parallel bilayer of SnS2 on GaSe in AbbA AbC stacking, sites lettered from the bottom, anions in capitals, strained to a common lattice
functional: DFT (LDA)
remark: not checked against measurements
energy difference from the AbbA BcA-stacked bilayer: 70.61 meV per unit cell
d_int (distance between the layers' facing atomic planes): 3.721 Å
electrostatic potential difference (vacuum above minus vacuum below): -39.9 mV

a parallel bilayer of ZrSe2 on GaSe in AbbA CaB stacking, sites lettered from the bottom, anions in capitals, strained to a common lattice
functional: DFT (LDA)
remark: not checked against measurements
energy difference from the AbbA BcA-stacked bilayer: 24.64 meV per unit cell
d_int (distance between the layers' facing atomic planes): 3.052 Å
electrostatic potential difference (vacuum above minus vacuum below): 14.0 mV
interlayer shear mode frequency in the rigid-layer approximation: 10.8 cm⁻¹
layer-breathing mode (LBM) frequency for rigid layers: 28.5 cm⁻¹

parallel bilayer of HfS2 on GaS with its upper layer shifted 1/6 of the cell's long diagonal from AbbA AbC stacking, sites lettered from the bottom, anions in capitals, strained to a common lattice, AbbA BcA is at 1/3
functional: r2SCAN+rVV10
remark: not checked against measurements
energy difference from the AbbA BcA-stacked bilayer: 42.36 meV per unit cell
d_int (distance between the layers' facing atomic planes): 3.438 Å
electrostatic potential difference (vacuum above minus vacuum below): -80.8 mV

a parallel bilayer of ZrS2 on GaSe midway between AbbA BcA and AbbA CaB stacking, sites lettered from the bottom, anions in capitals, strained to a common lattice
functional: optB86b-vdW
remark: not checked against measurements; sensitive to the choice of valence shells
energy difference from the AbbA BcA-stacked bilayer: 19.72 meV per unit cell
d_int (distance between the layers' facing atomic planes): 3.198 Å